{"formula": "AlI3 adsorbed on Al-terminated γ-TiAl(110) precovered with 3.7 CH3CH(CH3)O per nm²", "case": "surface cell area 1.37 nm²", "xc": "rev-vdW-DF2", "remark": "the surface itself rearranges; the layer rearranges into a higher form than its reference, and a lower one may exist; it may split as it lands; the search may have missed a lower arrangement of the layer", "shortest bond from adsorbate Al to surface Ti [Å]": 2.66, "shortest bond from adsorbate Al to surface Al [Å]": 2.88, "shortest bond from adsorbate I to surface Al [Å]": 2.80, "longest Al-I bond length within the adsorbate [Å]": 2.80}